Ba$_2$BiNbO$_6$ (R$\bar{3}$) / r2SCAN+rVV10 / calculated density 7.15 g/cm³ / decomposition energy (negative if stable) 18 meV atom⁻¹ / atomization energy per atom 5.85 eV per atom
MgZr (P4/mmm) / r2SCAN / calculated density 4.28 g/cm³ / atomization energy per atom 3.63 eV per atom / density of states at the Fermi energy 0.687 per eV per atom